monoclinic CaYGaGeO6 [Pm] was studied in r2SCAN+rVV10, where its shear modulus of elasticity equals 102 GPa and its elastic modulus (E) equals 261 GPa.

Within r2SCAN+U, at the excited state's structure, orthorhombic Sr2LaAlO5 [Ima2] is found to have a depth of the Ce³⁺ 5d level below the conduction band minimum of 0.71 eV.

Within r²SCAN, Sc2SbAs [R-3m] is found to have a ρ of 5.20 g/cm^3, a ΔE vs. competing phases of 19 meV per atom, an atomization energy per atom of 4.71 eV/atom and a N(EF) of 0.15 per eV per atom.

Within r2SCAN+U, monoclinic YNiO3 perovskite is found to have a computed VBM–CBM gap of 0.35 eV.

trigonal Ba2Zr6N9 [P-31m] was studied in r²SCAN, where its shear modulus of elasticity equals 88 GPa and its elastic modulus (E) equals 222 GPa.

Within r2SCAN+rVV10, against HSE06's band edges, arsenic at the selenium position (As_{Se}) in cubic Sr3GeSe4 [I-43m] is found to have a dopant acceptor level above the VBM of 0.92 eV and a distance of the deepest charge transition level from the closer band edge of 0.92 eV.

Within r²SCAN, a neutral selenium vacancy (V_{Se}) in tetragonal La8Ge5Se [I-4] (at the Se-rich extreme) is found to have a ΔEf of 4.97 eV.

the (010) orthorhombic LaNiInH2 surface [Amm2] (nonmagnetic calculation) was studied in r²SCAN, where its WF equals 2.77 eV.